DFT results

When the (101) facet of MnSn2 [#140] (film thickness 6.2 Å) is calculated with DFT (r2SCAN) (remark: doubtful: it includes the strain energy of another functional's geometry), the γ_surf is 0.64 J m⁻².
When the (110) facet of nantokite (CuCl) (film thickness 9.6 Å) is calculated with DFT (PBE), the γ_surf is -0.02 J m⁻².
We ran DFT-LDA on the (110) facet of CoAl7 [#10] (film thickness 9.6 Å) (remark: doubtful: it includes the strain energy of another functional's geometry) and found that its γ_surf is 0.75 J m⁻².
When HfC (phase not stated) is measured, the mean surface energy is 1.825 J/m² (1773 K, multiphase equilibrium). When the (110) facet of rock-salt HfC (film thickness 6.5 Å) is calculated with PET-OMat-S (machine-learned potential), the γ_surf is 3.28 J m⁻².